{"formula": "URhSn5", "sg": "P4/mmm", "xc": "GGA-PBEsol", "ΔEf [eV per atom]": -0.20}
{"formula": "PtGa2SnO6", "sg": "R3", "xc": "MACE-MPA-0 (machine-learned potential)", "ΔEf [eV per atom]": -1.36}
{"formula": "V3Ir2", "sg": "P4/mmm", "xc": "SOGGA11", "ΔEf [eV per atom]": -0.45}
{"formula": "BaCaSnAs2", "sg": "Cmc2_1", "xc": "r²SCAN", "ΔEf [eV per atom]": -1.04}
{"formula": "MgP2O6 (magnesium metaphosphate)", "sg": "P-31m", "xc": "HSE06", "ΔEf [eV per atom]": -2.37}
{"formula": "NbCr3Al2C2", "sg": "P3m1", "xc": "GGA-PBEsol", "ΔEf [eV per atom]": -0.27}
{"formula": "Hf3PtS4Te4", "sg": "P2/m", "xc": "r2SCAN+rVV10", "ΔEf [eV per atom]": -1.02}
{"formula": "Hg2Zn3Se3Te2", "sg": "Cm", "xc": "TM", "remark": "doubtful: it includes the strain energy of another functional's geometry", "ΔEf [eV per atom]": -0.31}
{"formula": "BaAu", "sg": "Pm-3m", "xc": "PET-MAD-S 1.6 (machine-learned potential)", "ΔEf [eV per atom]": -0.82}
{"formula": "Lu3ZrAs4", "sg": "Cmmm", "xc": "GGA-PBEsol", "ΔEf [eV per atom]": -1.40}
{"formula": "Cu4In4Se7S", "sg": "Imm2", "xc": "r²SCAN", "ΔEf [eV per atom]": -0.57}
{"formula": "Li3Nb2S11", "sg": "C2/c", "xc": "GGA-PBEsol", "ΔEf [eV per atom]": -0.77}
{"formula": "V3NbHf2N6", "sg": "P3m1", "xc": "TM", "remark": "doubtful: it includes the strain energy of another functional's geometry", "ΔEf [eV per atom]": -1.31}
{"formula": "Ge2HCl5", "sg": "P2_1/c", "xc": "r2SCAN+D3(BJ)", "ΔEf [eV per atom]": -0.88}
{"formula": "AuZn5", "sg": "Cmmm", "xc": "OFR2", "ΔEf [eV per atom]": -0.06}
{"formula": "LaCoAs2", "sg": "P4/nmm", "xc": "HSE06", "remark": "doubtful: it includes the strain energy of another functional's geometry", "ΔEf [eV per atom]": -0.88}
{"formula": "Rb5RhTeO2", "sg": "P4/mmm", "xc": "LDA", "ΔEf [eV per atom]": -1.06}
{"formula": "FeAlSi2", "sg": "Cmcm", "xc": "GGA-PBEsol", "ΔEf [eV per atom]": -0.40}
{"formula": "Ti6GeSb", "sg": "Pm-3", "xc": "RPA@r2SCAN", "ΔEf [eV per atom]": -0.38}
{"formula": "Hf2TaC2N", "sg": "Imm2", "xc": "HSE06", "ΔEf [eV per atom]": -1.21}
{"formula": "SnHfBr6", "sg": "C2/m", "xc": "LDA", "ΔEf [eV per atom]": -1.45}
{"formula": "ZrTiSn2S8", "sg": "C2/m", "xc": "r²SCAN", "ΔEf [eV per atom]": -1.01}
{"formula": "NbVS5", "sg": "P4/nmm", "xc": "r²SCAN", "ΔEf [eV per atom]": -0.68}
{"formula": "Y2Sn", "sg": "P4/nmm", "xc": "GGA-PBEsol", "ΔEf [eV per atom]": -0.67}
{"formula": "Cs3RbNa2BiAs", "sg": "P3m1", "xc": "HSE06", "remark": "doubtful: it includes the strain energy of another functional's geometry", "ΔEf [eV per atom]": -0.38}
{"formula": "ordered Hg0.5Zn0.5Te", "sg": "P3m1", "xc": "LDA", "ΔEf [eV per atom]": -0.16}
{"formula": "Ni2CoTaO6", "sg": "R3", "xc": "GGA-PBEsol", "ΔEf [eV per atom]": -1.46}
{"formula": "PdLi8", "sg": "I4/mmm", "xc": "LDA", "remark": "doubtful: it includes the strain energy of another functional's geometry", "ΔEf [eV per atom]": -0.12}
{"formula": "MnNbRh2", "sg": "P4/mmm", "xc": "SevenNet-l3i5 (machine-learned potential)", "remark": "doubtful: it relaxed to a cell whose proportions differ from the given one's by over 8%", "ΔEf [eV per atom]": -0.33}
{"formula": "pyrite-type silicon dioxide", "experimental value": "SiO2 (α quartz, P3121): formation enthalpy -911 kJ/mol (298.15 K)", "xc": "HSE06", "ΔEf [eV per atom]": -2.40}
{"formula": "CrCo2Zn3", "sg": "Cmmm", "xc": "PET-OMat-S (machine-learned potential)", "ΔEf [eV per atom]": 0.10}
{"formula": "PtNi8CuSn2", "sg": "P3m1", "xc": "PET-OMat-S (machine-learned potential)", "ΔEf [eV per atom]": -0.04}